First-principles data

At the HSE06 level, a (001) film of PbF3 (approx. thickness 9 Å, Cl instead of the outermost F) shows a calculated minimum vertical band gap of 3.805 eV.
According to LDA, a neutral interstitial oxygen atom (O_i) in PtNi5Al6 (Pmmm) (24 atoms per supercell) has a DOS within ~0.4 eV of EF of 0.367 states/eV per atom.
At the SOGGA level, a (1 0 0)-oriented Ag3PTe4 surface (Pmn21) (slab thickness = 8.6 Å) (remark: doubtful: it includes the strain energy of another functional's geometry) shows a specific surface energy of 0.21 J/m^2.
According to PBEsol, strontium on the calcium site (Sr_Ca) in CaIrB (C2/m) (1/12 substitution) has a substitution energy of 0.10 eV.